Computed values

EAM (force field) gives the (100) surface plane of tetragonal Al₆Co in No. 139 (7.0 Å film) a surface energy of 1.17 J/m².
MACE-MPA-0 (machine-learned potential) gives the (010) surface of HfNbO4 in Pmmn (7.2 Å film) a surface energy of 0.76 J/m².
DFT (PBEsol) predicts that the (101̄0) surface plane of hexagonal ReTiSi in No. 189 (19.5 Å film) has a surface energy of 3.04 J/m².
DFT (PBE) predicts that the (110) surface plane of zinc-blende GaAs in No. 216 (8.1 Å film) has a surface energy of 0.56 J/m². Measurements on the (110) surface of GaAs (F-43m) find a surface energy of 0.76 J/m² (single crystal, (110) face, double cantilever beam).
DFT-LDA gives the (001) surface of CoNiAl2 in P21 (13.7 Å film) (remark: doubtful: it includes the strain energy of another functional's geometry) a surface energy of 2.81 J/m².
PW91 gives the (112̄0) surface plane of rhombohedral B₂NP in No. 160 (8.6 Å film) (remark: doubtful: it includes the strain energy of another functional's geometry) a surface energy of 0.45 J/m².
r2SCAN meta-GGA gives the (112̄0) surface plane of hexagonal BeNaAs in No. 194 (5.7 Å film) a surface energy of 0.93 J/m².
DFT (PBE) predicts that the (110) surface plane of tetragonal Al₃ZnNi₃Fe in No. 99 (4.1 Å film) has a surface energy of 1.61 J/m².
PET-OMat-S+D3(BJ) (machine-learned potential) gives the (110) surface plane of cubic PtZrSi in No. 216 (4.3 Å film) a surface energy of 2.26 J/m².
SevenNet-0 (machine-learned potential) gives the (001) surface plane of rutile-type SiO₂ (4.0 Å film) a surface energy of 2.68 J/m². In experiments on SiO2 (phase not stated), the mean surface energy is 0.307 J/m² (silica).
vdW-DF-cx gives the (001) surface plane of body-centered tetragonal In (20.2 Å film) (remark: doubtful: it includes the strain energy of another functional's geometry) a surface energy of 0.58 J/m². When In (I4/mmm) is measured, the mean surface energy is 0.63 J/m² (generally measured just below the melting point).
PBE+D3 predicts that the (111) surface of Cu in Fm-3m (4.2 Å film) has a surface energy of 2.08 J/m². Experimentally, Cu (Fm-3m) has a mean surface energy of 1.75 J/m² (in ultra high vacuum or helium).
DFT (PBE) gives the (110) surface plane of chalcopyrite InCuSe₂ (10.2 Å film) (remark: doubtful: it includes the strain energy of another functional's geometry) a surface energy of 0.31 J/m².
DFT (PBEsol) gives the (110) surface plane of orthorhombic NiFeMn in No. 47 (8.0 Å film) (remark: doubtful) a surface energy of 2.64 J/m².
r2SCAN+SOC predicts that the (112̄0) surface plane of hexagonal AuScGe in No. 186 (8.6 Å film) (remark: doubtful: it includes the strain energy of another functional's geometry) has a surface energy of 1.43 J/m².
DFT-LDA predicts that the (010) surface plane of monoclinic Cd₂Pb₃Se₅ in No. 12 (6.0 Å film) (remark: doubtful: it includes the strain energy of another functional's geometry) has a surface energy of 0.32 J/m².